DFT results

Compound	Case	Functional	Remark	log10 of the backward rate constant in site⁻¹ s⁻¹ at 300 °C and unit coverages
decomposition of surface-bound HCOOH to surface-bound HCOO and H on Mo(110) with 6.2 coadsorbed O atoms per nm²	lateral cell area: 1.12 nm²	harmonic transition-state theory on r²SCAN+rVV10//rev-vdW-DF2	the same calculation in rev-vdW-DF2 missed its lab check on clean surfaces' barriers; the barrier may be too high, as the path starts above the reactants' lowest state	-1.4